Calculations on a CN overlayer on the Al-terminated (110) face of γ-TiAl (A = 1.37 nm²) with RPBE//rev-vdW-DF2 (remark: not checked against measurements; the surface itself rearranges) yield a mean formation energy per adsorbate (4.4 per nm², against CH4(g), NH3(g) and H2(g)) of 2.11 eV and a mean formation energy per adsorbate (8.8 per nm², against CH4(g), NH3(g) and H2(g)) of 2.22 eV. Calculations on an atomic O adlayer on the Mo/Si-terminated (110) surface of tetragonal MoSi2 (A = 1.25 nm²) with rev-vdW-DF2 (remark: not checked against measurements; lies above a mixture of thinner and denser layers in rev-vdW-DF2) yield a mean formation energy per adsorbate (8.0 per nm², against O2(g)) of -3.23 eV. Calculations on an adlayer of Me-amd on Si-terminated CoSi2(111) (1.49 nm² cell, Me-amd: N,N'-dimethylacetamidinate) with optB88-vdW//rev-vdW-DF2 (remark: not checked against measurements; at best metastable in rev-vdW-DF2; a forced packing, past saturation) yield a mean formation energy per adsorbate (4.7 per nm², against CH4(g), NH3(g) and H2(g)) of 4.26 eV. Calculations on NH2(ads) on CoAl(110), mixed Al–Co termination (A = 0.91 nm²) with r2SCAN+rVV10//rev-vdW-DF2 (remark: not checked against measurements; the program warned about an electronic state; the slab's lower magnetic state isn't used) yield a mean formation energy per adsorbate (6.6 per nm², against NH3(g) and H2(g)) of -0.65 eV. With RPBE//rev-vdW-DF2, we obtain for (CH3)3CN-covered Mo(111) (A = 1.55 nm²) (remark: not checked against measurements; a forced packing, past saturation) a mean formation energy per adsorbate (5.8 per nm², against CH4(g), NH3(g) and H2(g)) of 5.80 eV. With RPBE//rev-vdW-DF2, we obtain for an adlayer of NH2 on Al-terminated RuAl(100) (1.07 nm² cell) (remark: not checked against measurements) a mean formation energy per adsorbate (0.9 per nm², against NH3(g) and H2(g)) of -0.75 eV, a mean formation energy per adsorbate (3.7 per nm², against NH3(g) and H2(g)) of -0.68 eV, a mean formation energy per adsorbate (5.6 per nm², against NH3(g) and H2(g)) of -0.61 eV, a mean formation energy per adsorbate (7.4 per nm², against NH3(g) and H2(g)) of -0.54 eV, a mean formation energy per adsorbate (12.1 per nm², against NH3(g) and H2(g)) of -0.06 eV and a mean formation energy per adsorbate (14.9 per nm², against NH3(g) and H2(g)) of 0.42 eV. Calculations on Si-terminated NiSi2(111) with an adlayer of SiH (A = 1.15 nm²) with r2SCAN+rVV10//rev-vdW-DF2 (remark: not checked against measurements) yield a mean formation energy per adsorbate (0.9 per nm², against SiH4(g) and H2(g)) of -0.10 eV, a mean formation energy per adsorbate (5.2 per nm², against SiH4(g) and H2(g)) of -0.53 eV and a mean formation energy per adsorbate (9.5 per nm², against SiH4(g) and H2(g)) of -0.27 eV. With rev-vdW-DF2, we obtain for the NH(ads) layer on TiSi(210) (Si-term., b < c < a) (A = 0.97 nm²) (remark: not checked against measurements) a mean formation energy per adsorbate (1.0 per nm², against NH3(g) and H2(g)) of -0.94 eV, a mean formation energy per adsorbate (4.1 per nm², against NH3(g) and H2(g)) of -0.87 eV, a mean formation energy per adsorbate (6.2 per nm², against NH3(g) and H2(g)) of -0.73 eV, a mean formation energy per adsorbate (8.2 per nm², against NH3(g) and H2(g)) of -0.70 eV, a mean formation energy per adsorbate (9.2 per nm², against NH3(g) and H2(g)) of -0.63 eV and a mean formation energy per adsorbate (10.3 per nm², against NH3(g) and H2(g)) of -0.56 eV.